Simulation summary

With PBE, we obtain for Zr₄Nb₂N₃ in C2/m, #12 a mean bond length between the Zr site and its 3 nearest neighbours of 2.267 Å.